First-principles data

Formula, Symmetry, Theory, Result
YPt3Cu6Au3, "Imm2, orthorhombic", DFT-r2SCAN, density 14.12 g/cm³; energy above competing phases 25 meV/atom; cohesive energy 4.55 eV/atom; states at Fermi level 0.31 per eV per atom
BeSnF4, "Pnma, orthorhombic", r2SCAN+rVV10, shear modulus 17 GPa; Young's modulus 41 GPa